Computed values

Formula & Space group & Theory & Result \\
\hline
orthorhombic Li$_{5}$Pt$_{2}$ & #72 & r2SCAN+rVV10 & majority-minus-minority spin polarisation of the current 0.0 %; r.m.s. velocity on the Fermi surface 6.29 10⁵ m/s; minimum plasma energy ħω_p over all directions 4.41 eV; resistivity scaling figure of merit ρ$_{0}$ × λ 15.6 10⁻¹⁶ Ω m²; minimum ρλ over the transport axes 14.3 10⁻¹⁶ Ω m²; ρλ along the worst axis 17.8 10⁻¹⁶ Ω m² \\
tetragonal Sc$_{2}$ZrSi$_{2}$ & #127 & DFT (r2SCAN) & majority-minus-minority spin polarisation of the current 0.0 %; minimum plasma energy ħω_p over all directions 2.65 eV; ω$_{p}$ (maximum over directions) 2.85 eV; resistivity scaling figure of merit ρ$_{0}$ × λ 19.4 10⁻¹⁶ Ω m²; minimum ρλ over the transport axes 17.0 10⁻¹⁶ Ω m²; ρλ along the worst axis 20.8 10⁻¹⁶ Ω m² \\
rhombohedral HgGa$_{3}$ & #166 & r2SCAN+rVV10 & majority-minus-minority spin polarisation of the current 0.0 %; r.m.s. velocity on the Fermi surface 12.45 10⁵ m/s; minimum plasma energy ħω_p over all directions 7.26 eV; resistivity scaling figure of merit ρ$_{0}$ × λ 9.8 10⁻¹⁶ Ω m²; minimum ρλ over the transport axes 8.7 10⁻¹⁶ Ω m²; ρλ along the worst axis 12.8 10⁻¹⁶ Ω m² \\
ScNi & Cmcm & DFT (r2SCAN) & majority-minus-minority spin polarisation of the current 0.0 %; minimum plasma energy ħω_p over all directions 3.11 eV; ω$_{p}$ (maximum over directions) 5.46 eV; resistivity scaling figure of merit ρ$_{0}$ × λ 10.6 10⁻¹⁶ Ω m²; minimum ρλ over the transport axes 7.9 10⁻¹⁶ Ω m²; ρλ along the worst axis 20.0 10⁻¹⁶ Ω m² \\
orthorhombic Pa$_{3}$Ru$_{3}$Ga$_{8}$ & #71 & DFT (r2SCAN) & majority-minus-minority spin polarisation of the current -12 %; minimum plasma energy ħω_p over all directions 1.48 eV; ω$_{p}$ (maximum over directions) 2.59 eV; resistivity scaling figure of merit ρ$_{0}$ × λ 30.2 10⁻¹⁶ Ω m²; minimum ρλ over the transport axes 23.5 10⁻¹⁶ Ω m²; ρλ along the worst axis 56.1 10⁻¹⁶ Ω m² \\
rhombohedral CsGa$_{7}$ & #166 & DFT (r2SCAN) & majority-minus-minority spin polarisation of the current 0.0 %; minimum plasma energy ħω_p over all directions 0.96 eV; ω$_{p}$ (maximum over directions) 3.04 eV; resistivity scaling figure of merit ρ$_{0}$ × λ 49.6 10⁻¹⁶ Ω m²; minimum ρλ over the transport axes 35.9 10⁻¹⁶ Ω m²; ρλ along the worst axis 213.2 10⁻¹⁶ Ω m² \\
orthorhombic YPdAl & #62 & DFT (r2SCAN) & majority-minus-minority spin polarisation of the current 0.0 %; minimum plasma energy ħω_p over all directions 2.76 eV; ω$_{p}$ (maximum over directions) 3.93 eV; resistivity scaling figure of merit ρ$_{0}$ × λ 19.8 10⁻¹⁶ Ω m²; minimum ρλ over the transport axes 16.7 10⁻¹⁶ Ω m²; ρλ along the worst axis 26.2 10⁻¹⁶ Ω m² \\
tetragonal BaAu$_{2}$Sb$_{2}$ & #129 & DFT (r2SCAN) & majority-minus-minority spin polarisation of the current 0.0 %; minimum plasma energy ħω_p over all directions 2.57 eV; ω$_{p}$ (maximum over directions) 4.83 eV; resistivity scaling figure of merit ρ$_{0}$ × λ 19.8 10⁻¹⁶ Ω m²; minimum ρλ over the transport axes 15.4 10⁻¹⁶ Ω m²; ρλ along the worst axis 45.5 10⁻¹⁶ Ω m² \\
tetragonal Y$_{5}$Pt$_{3}$ & #130 & DFT (r2SCAN) & majority-minus-minority spin polarisation of the current 20 %; minimum plasma energy ħω_p over all directions 1.87 eV; ω$_{p}$ (maximum over directions) 2.58 eV; resistivity scaling figure of merit ρ$_{0}$ × λ 29.0 10⁻¹⁶ Ω m²; minimum ρλ over the transport axes 21.4 10⁻¹⁶ Ω m²; ρλ along the worst axis 35.3 10⁻¹⁶ Ω m² \\
orthorhombic Y$_{3}$Ge$_{5}$ & #43 & DFT (r2SCAN) & majority-minus-minority spin polarisation of the current 0.0 %; minimum plasma energy ħω_p over all directions 1.74 eV; ω$_{p}$ (maximum over directions) 3.54 eV; resistivity scaling figure of merit ρ$_{0}$ × λ 31.8 10⁻¹⁶ Ω m²; minimum ρλ over the transport axes 19.6 10⁻¹⁶ Ω m²; ρλ along the worst axis 60.2 10⁻¹⁶ Ω m² \\
ThC2 & P3121 & r2SCAN+rVV10 & majority-minus-minority spin polarisation of the current 0.0 %; r.m.s. velocity on the Fermi surface 6.60 10⁵ m/s; minimum plasma energy ħω_p over all directions 2.35 eV; resistivity scaling figure of merit ρ$_{0}$ × λ 13.3 10⁻¹⁶ Ω m²; minimum ρλ over the transport axes 9.6 10⁻¹⁶ Ω m²; ρλ along the worst axis 55.6 10⁻¹⁶ Ω m² \\
monoclinic ZrTe$_{2}$Se & #11 & DFT (r2SCAN) & majority-minus-minority spin polarisation of the current 0.0 %; minimum plasma energy ħω_p over all directions 0.76 eV; ω$_{p}$ (maximum over directions) 3.13 eV; resistivity scaling figure of merit ρ$_{0}$ × λ 59.0 10⁻¹⁶ Ω m²; minimum ρλ over the transport axes 36.1 10⁻¹⁶ Ω m²; ρλ along the worst axis 294.5 10⁻¹⁶ Ω m² \\
tetragonal Pd$_{3}$As & #82 & DFT (r2SCAN) & majority-minus-minority spin polarisation of the current 0.0 %; minimum plasma energy ħω_p over all directions 2.18 eV; ω$_{p}$ (maximum over directions) 3.32 eV; resistivity scaling figure of merit ρ$_{0}$ × λ 25.1 10⁻¹⁶ Ω m²; minimum ρλ over the transport axes 16.3 10⁻¹⁶ Ω m²; ρλ along the worst axis 34.5 10⁻¹⁶ Ω m² \\
orthorhombic NbPdGe & #62 & DFT (r2SCAN) & majority-minus-minority spin polarisation of the current 0.0 %; minimum plasma energy ħω_p over all directions 2.51 eV; ω$_{p}$ (maximum over directions) 2.82 eV; resistivity scaling figure of merit ρ$_{0}$ × λ 19.8 10⁻¹⁶ Ω m²; minimum ρλ over the transport axes 18.3 10⁻¹⁶ Ω m²; ρλ along the worst axis 23.6 10⁻¹⁶ Ω m² \\
Ni6HgIn5 & Pmm2 & r2SCAN+rVV10 & majority-minus-minority spin polarisation of the current 0.0 %; r.m.s. velocity on the Fermi surface 6.17 10⁵ m/s; minimum plasma energy ħω_p over all directions 2.45 eV; resistivity scaling figure of merit ρ$_{0}$ × λ 15.2 10⁻¹⁶ Ω m²; minimum ρλ over the transport axes 6.9 10⁻¹⁶ Ω m²; ρλ along the worst axis 41.7 10⁻¹⁶ Ω m² \\
Zr5Sn2N3 & R-3m & r2SCAN+rVV10 & majority-minus-minority spin polarisation of the current 0.0 %; r.m.s. velocity on the Fermi surface 5.74 10⁵ m/s; minimum plasma energy ħω_p over all directions 2.86 eV; resistivity scaling figure of merit ρ$_{0}$ × λ 16.9 10⁻¹⁶ Ω m²; minimum ρλ over the transport axes 13.7 10⁻¹⁶ Ω m²; ρλ along the worst axis 31.5 10⁻¹⁶ Ω m² \\
hexagonal ZrCoSn & #189 & r2SCAN+rVV10 & majority-minus-minority spin polarisation of the current 0.0 %; r.m.s. velocity on the Fermi surface 3.17 10⁵ m/s; minimum plasma energy ħω_p over all directions 0.87 eV; resistivity scaling figure of merit ρ$_{0}$ × λ 50.8 10⁻¹⁶ Ω m²; minimum ρλ over the transport axes 20.3 10⁻¹⁶ Ω m²; ρλ along the worst axis 202.7 10⁻¹⁶ Ω m² \\
hexagonal Ba$_{3}$Pt$_{2}$Bi$_{2}$I & #194 & r2SCAN+rVV10 & majority-minus-minority spin polarisation of the current 0.0 %; r.m.s. velocity on the Fermi surface 4.94 10⁵ m/s; minimum plasma energy ħω_p over all directions 0.15 eV; resistivity scaling figure of merit ρ$_{0}$ × λ 49.8 10⁻¹⁶ Ω m²; minimum ρλ over the transport axes 33.5 10⁻¹⁶ Ω m²; ω$_{p}$ (maximum over directions) 3.06 eV \\
rhombohedral Nb$_{4}$C$_{2}$PF$_{2}$ & #160 & r2SCAN+rVV10 & majority-minus-minority spin polarisation of the current 0.0 %; r.m.s. velocity on the Fermi surface 5.64 10⁵ m/s; minimum plasma energy ħω_p over all directions 0.17 eV; resistivity scaling figure of merit ρ$_{0}$ × λ 15.5 10⁻¹⁶ Ω m²; minimum ρλ over the transport axes 10.4 10⁻¹⁶ Ω m²; ω$_{p}$ (maximum over directions) 5.42 eV \\
rhombohedral Y$_{3}$Ir$_{2}$ & #148 & DFT (r2SCAN) & majority-minus-minority spin polarisation of the current 0.0 %; minimum plasma energy ħω_p over all directions 1.73 eV; ω$_{p}$ (maximum over directions) 2.21 eV; resistivity scaling figure of merit ρ$_{0}$ × λ 33.5 10⁻¹⁶ Ω m²; minimum ρλ over the transport axes 29.3 10⁻¹⁶ Ω m²; ρλ along the worst axis 46.8 10⁻¹⁶ Ω m² \\
tetragonal Re$_{2}$Cu$_{8}$Al$_{5}$ & #139 & r2SCAN+rVV10 & majority-minus-minority spin polarisation of the current 0.0 %; r.m.s. velocity on the Fermi surface 7.58 10⁵ m/s; minimum plasma energy ħω_p over all directions 1.95 eV; resistivity scaling figure of merit ρ$_{0}$ × λ 13.2 10⁻¹⁶ Ω m²; minimum ρλ over the transport axes 9.3 10⁻¹⁶ Ω m²; ρλ along the worst axis 81.9 10⁻¹⁶ Ω m² \\
rhombohedral InTi$_{4}$N$_{3}$ & #166 & DFT (r2SCAN) & majority-minus-minority spin polarisation of the current 2 %; minimum plasma energy ħω_p over all directions 1.72 eV; ω$_{p}$ (maximum over directions) 2.29 eV; resistivity scaling figure of merit ρ$_{0}$ × λ 25.2 10⁻¹⁶ Ω m²; minimum ρλ over the transport axes 21.0 10⁻¹⁶ Ω m²; ρλ along the worst axis 42.0 10⁻¹⁶ Ω m² \\
hexagonal PtPb & #194 & r2SCAN+rVV10 & majority-minus-minority spin polarisation of the current 0.0 %; r.m.s. velocity on the Fermi surface 9.41 10⁵ m/s; minimum plasma energy ħω_p over all directions 5.45 eV; resistivity scaling figure of merit ρ$_{0}$ × λ 10.1 10⁻¹⁶ Ω m²; minimum ρλ over the transport axes 8.6 10⁻¹⁶ Ω m²; ρλ along the worst axis 16.2 10⁻¹⁶ Ω m² \\
tetragonal La$_{2}$MgGe$_{2}$ & #127 & r2SCAN+rVV10 & majority-minus-minority spin polarisation of the current 0.0 %; r.m.s. velocity on the Fermi surface 3.83 10⁵ m/s; minimum plasma energy ħω_p over all directions 2.16 eV; resistivity scaling figure of merit ρ$_{0}$ × λ 38.6 10⁻¹⁶ Ω m²; minimum ρλ over the transport axes 35.5 10⁻¹⁶ Ω m²; ρλ along the worst axis 40.4 10⁻¹⁶ Ω m² \\
orthorhombic Lu$_{3}$Ir$_{2}$Si$_{3}$ & #63 & r2SCAN+rVV10 & majority-minus-minority spin polarisation of the current 0.0 %; r.m.s. velocity on the Fermi surface 2.94 10⁵ m/s; minimum plasma energy ħω_p over all directions 1.64 eV; resistivity scaling figure of merit ρ$_{0}$ × λ 30.2 10⁻¹⁶ Ω m²; minimum ρλ over the transport axes 20.3 10⁻¹⁶ Ω m²; ρλ along the worst axis 49.1 10⁻¹⁶ Ω m² \\
orthorhombic TaCoSi & #62 & DFT (r2SCAN) & majority-minus-minority spin polarisation of the current 0.0 %; minimum plasma energy ħω_p over all directions 1.18 eV; ω$_{p}$ (maximum over directions) 1.75 eV; resistivity scaling figure of merit ρ$_{0}$ × λ 55.0 10⁻¹⁶ Ω m²; minimum ρλ over the transport axes 41.2 10⁻¹⁶ Ω m²; ρλ along the worst axis 75.6 10⁻¹⁶ Ω m² \\
monoclinic Li$_{2}$Sc$_{3}$O$_{5}$ & #12 & DFT (r2SCAN) & majority-minus-minority spin polarisation of the current 0.0 % \\
orthorhombic Ho$_{3}$Rh$_{2}$Ge$_{3}$ & #63 & r2SCAN+rVV10 & majority-minus-minority spin polarisation of the current 0.0 %; r.m.s. velocity on the Fermi surface 4.19 10⁵ m/s; minimum plasma energy ħω_p over all directions 2.21 eV; resistivity scaling figure of merit ρ$_{0}$ × λ 25.6 10⁻¹⁶ Ω m²; minimum ρλ over the transport axes 17.3 10⁻¹⁶ Ω m²; ρλ along the worst axis 36.8 10⁻¹⁶ Ω m² \\
tetragonal Na$_{13}$Sn$_{3}$Se$_{2}$ & #139 & DFT (r2SCAN) & majority-minus-minority spin polarisation of the current 1 %; minimum plasma energy ħω_p over all directions 0.24 eV; ω$_{p}$ (maximum over directions) 4.35 eV; resistivity scaling figure of merit ρ$_{0}$ × λ 30.0 10⁻¹⁶ Ω m²; minimum ρλ over the transport axes 20.1 10⁻¹⁶ Ω m²; r.m.s. velocity on the Fermi surface 6.68 10⁵ m/s \\
rhombohedral Zr$_{2}$BBr$_{2}$ & #166 & r2SCAN+rVV10 & majority-minus-minority spin polarisation of the current 0.0 %; r.m.s. velocity on the Fermi surface 6.51 10⁵ m/s; minimum plasma energy ħω_p over all directions 0.56 eV; resistivity scaling figure of merit ρ$_{0}$ × λ 25.0 10⁻¹⁶ Ω m²; minimum ρλ over the transport axes 16.8 10⁻¹⁶ Ω m²; ω$_{p}$ (maximum over directions) 4.37 eV \\
orthorhombic Zr$_{3}$NiN & #63 & r2SCAN+rVV10 & majority-minus-minority spin polarisation of the current 0.0 %; r.m.s. velocity on the Fermi surface 3.87 10⁵ m/s; minimum plasma energy ħω_p over all directions 2.79 eV; resistivity scaling figure of merit ρ$_{0}$ × λ 17.6 10⁻¹⁶ Ω m²; minimum ρλ over the transport axes 14.7 10⁻¹⁶ Ω m²; ρλ along the worst axis 25.6 10⁻¹⁶ Ω m² \\
tetragonal In$_{10}$Pb$_{3}$Te$_{3}$ & #123 & r2SCAN+rVV10 & majority-minus-minority spin polarisation of the current 0.0 %; r.m.s. velocity on the Fermi surface 9.34 10⁵ m/s; minimum plasma energy ħω_p over all directions 2.14 eV; resistivity scaling figure of merit ρ$_{0}$ × λ 19.0 10⁻¹⁶ Ω m²; minimum ρλ over the transport axes 13.9 10⁻¹⁶ Ω m²; ρλ along the worst axis 69.1 10⁻¹⁶ Ω m² \\